DFT results

The etch step (*O)SiF3 + Cl2(g) → *OCl + SiClF3(g) (Cl2 breaking the last Si-O back bond; once the site has reacted with 3 HF) on bare α-quartz SiO$_{2}$(0001) closed by siloxane bridges (A$_{cell}$ = 1.44 nm²) was studied in transition-state theory on HSE06-D3(BJ)//r2SCAN+rVV10 (remark: r2SCAN+rVV10 missed its lab check on barriers; a lower path may exist), where its log10(r/s⁻¹) for barrier crossing per vacant site from the gas at 1 Torr and 25 °C equals -46.2, its log10(r/s⁻¹) for barrier crossing per vacant site from the gas at 1 Torr and 250 °C equals -25.5, its log10(r/s⁻¹) for barrier crossing per vacant site from the gas at 1 Torr and 600 °C equals -14.4, its common logarithm of the rate coefficient in s⁻¹ for crossing the barrier from the adsorbed state at 25 °C equals -40.3, its common logarithm of the rate coefficient in s⁻¹ for crossing the barrier from the adsorbed state at 250 °C equals -18.3 and its common logarithm of the rate coefficient in s⁻¹ for crossing the barrier from the adsorbed state at 600 °C equals -6.5.